## Si dangling bond (three C back bonds) near the interface of SiO₂ with the polar faces of 4H-SiC, 0.8 Å into the 4H-SiC from interface 1, the Si face, (0001), of 4H-SiC against SiO2, total charge +1, reaction: Si-F → bare Si + F in a nearby bond
r2SCAN meta-GGA results
remark: one path at one site in one model; the bonds that change differ from those named; not checked against measurements
energy of the transition state relative to the neutral passivated site alone and a hole at the valence edge of 4H-SiC: 1.89 eV
energy of the final state relative to the neutral passivated site alone and a hole at the valence edge of 4H-SiC: -0.05 eV